compound, space group, system, method, remark, result
HfO2 (Pca2₁) doped with Si at 6.25% of the cation sublattice, -, "(001) thin film, in-plane biaxial strain -3%, one Hf30Si2O64 quasirandom supercell, homogeneous ferroelectric switching along the Pbcm path in which O²⁻ penetrates the cation planes", GGA-PBEsol, the same calculation in r2SCAN+rVV10 missed its lab check; real films switch at far lower fields, "intrinsic coercive field from max. dE/dP along the path, forward switching 24.7 MV/cm; Ec (intrinsic, max. path slope, backward) 24.5 MV/cm"
Ni, Fm-3m, "interstitial He, ferromagnetic, most stable site, He next to 4 Ni", RPBE, "rough, from a coarse k-mesh", relaxation volume ΔV_rel 9.1 Å³
amorphous In2O3, -, "In atom (bonded to 6 O; 3.82 Å from the defect) at interstitial H (charge +1; as a hydroxyl; nearest metals In at 2.5 Å, In at 2.6 Å, In at 2.9 Å, In at 3.1 Å and In at 3.3 Å)", r²SCAN, "not checked against measurements; a learned potential made the glass; the structure isn't a minimum in HSE06; without the cell's charged background, about 0.2 eV higher per unit of positive charge; with the core hole its sign may differ", initial-state In 1s binding energy relative to the average for indium in the defect-free film -0.08 eV; initial-state ΔBE(In 1s) vs. the same atom without the defect -0.08 eV
two-atom system of uncharged Ti and Ba in free space, -, "head-on impact, CM-frame energies, lowest electronic state obtained", scalar-relativistic r²SCAN, not checked against measurements; r2SCAN's free Ti atom has a configuration that isn't the lowest in CCSD(T), internuclear separation at closest approach for E = 1 eV 2.090 Å; internuclear separation at closest approach for E = 3 eV 1.938 Å; internuclear separation at closest approach for E = 10 eV 1.693 Å; internuclear separation at closest approach for E = 30 eV 1.434 Å; internuclear separation at closest approach for E = 100 eV 1.133 Å
c-Si, -, "N_Si-Al_Si pair, charge -1, spin 1/2, about Cs symmetry, nucleus: Si with 4 Si at 2.36 Å, 5.87 Å from the atom with the most spin", HSE06, -, ∫(ρ↑ − ρ↓) dV over the atom's Voronoi cell 0.017 electrons; site-projected net spin of s character (PAW sphere) 0.002 electrons; p contribution to the site's PAW-sphere spin magnetisation 0.005 electrons
reaction Al(CH3)3* → Al(CH3)2* + CH3* on Al-terminated RuAl(100) precovered with 2.5 acac per nm², -, "1.61 nm² cell, acac: acetylacetonate", harmonic transition-state theory on RPBE//rev-vdW-DF2, "may be too fast, as any rise to the separated fragments isn't counted; the reactant is unbound in this method, so this means little", log₁₀ of the forward rate constant kf (s⁻¹) at 200 °C -5.3; log₁₀ of the forward rate constant kf (s⁻¹) at 300 °C -2.2; log₁₀ of the forward rate constant kf (s⁻¹) at 400 °C -0.1
Y2RhSi3, P63/mmc, structure optimized with r2SCAN, r²SCAN with spin–orbit coupling + Boltzmann transport with a constant mean free path, the same calculation in r2SCAN missed its lab check, "low-field ordinary Hall constant at 295 K for a field applied along the a direction (positive if hole-like) 1.21 ×10⁻¹⁰ m³/C; RH (ordinary, B → 0, B ∥ c, T = 295 K, negative if electron-like) 20.9 ×10⁻¹⁰ m³/C; direction-averaged ordinary low-field Hall coefficient RH at 295 K (negative for electrons) 7.78 ×10⁻¹⁰ m³/C"
pristine amorphous Al2O3, -, "RuO4 adsorbed, cell footprint 1.11 nm², gas pressure set to 10 Pa", transition-state theory on rev-vdW-DF2//r²SCAN+rVV10, this method missed its lab check on desorption; one patch of a glass that a learned potential made, "lg θeq for molecular adsorption at 250 °C, with no reactions considered -1.6"
Al3Sc, Pm-3m, "(100) surface, outer planes as cut: AlSc/Al2/AlSc/Al2 at depths of 0.0/2.0/4.1/6.1 Å", optB88-vdW//rev-vdW-DF2, not checked against measurements, surface energy γ (at mid-range chemical potentials) 1.40 J m-2
"P42/nmc tetragonal ZrO2, Ga on 12.5% of cation sites, compensating O vacancies on 3.12% of O sites", -, "εxx = εyy = 0% referred to the polar phase's (001) plane, this phase's own lowest-energy orientation, one SQS realization, Zr28Ga4O62", GGA-PBEsol, "not checked against measurements; the tetragonal cell is distorted, and is tetragonal only on average", pseudocubic short-axis length 5.036 Å; bpc (apc ≤ bpc ≤ cpc) 5.068 Å; largest pseudocubic lattice parameter 5.249 Å
OH adsorbed on the Ir(211) surface, -, -, rev-vdW-DF2, -, "d_min(O–Ir), adsorbate O to surface Ir 2.11 Å; intramolecular O–H bond length of the adsorbed species 0.98 Å"
clean (100)-oriented TiN surface, -, "surface N atom (bonded to 5 Ti, and to Si of the adsorbate; level with the adsorbate-free surface's top heavy atom) beside intact adsorbed SiH3(NiPr2), adsorbed at an areal density of 0.86/nm²", r²SCAN on r²SCAN+rVV10 geometries, -, "Bader effective charge of nitrogen in the ground state -2.03 e; Bader charge on N in the core-hole state, including the charge of the hole -1.64 e"
the gas-phase dissociation Ru(acac)3 → Ru(acac)2 + acac, -, acac: acetylacetonato, ωB97M-V//ωB97X-D3(BJ), not checked against measurements, dissociation energy at 0 K 3.19 eV
bare Ru(0001), -, "bis(ethylcyclopentadienyl)ruthenium adsorbed on a full inhibitor layer of hexanethiol (bound by HexSH → C6H13S* + ½ H2; 5.7 per nm²), less one molecule per cell,, 1.57 nm² cell", transition-state theory on optB88-vdW//r²SCAN+rVV10, not checked against measurements; with estimated vibrations, log10(k_des/s⁻¹) for molecular desorption at 150 °C 10.6; log10(k_des/s⁻¹) for molecular desorption at 250 °C 12.1; log10(k_des/s⁻¹) for molecular desorption at 350 °C 13.0
alpha-quartz SiO2, -, "Mg_Si-C_O pair, charge -1, spin 1/2, about C1 symmetry, nucleus: Si with 4 O at 1.60 to 1.63 Å, 2.9 Å from the atom with the most spin", DD-PBE0 on HSE06 geometries, the isotropic part lacks core polarization, ²⁹Si isotropic hf coupling (Axx + Ayy + Azz)/3 -12.2 MHz; ²⁹Si dipolar hyperfine coupling T (A∥ = a_iso + 2T) -2.22 MHz
gaseous YCl2(OEt), -, -, PBE0-D3(BJ), -, distance from the central Y to the ligand Cl atom 2.466 Å; distance from the central Y to the ligand O atom 1.968 Å; IAO partial charge of the central Y atom 1.35 e; Q_Bader of the central Y 2.19 e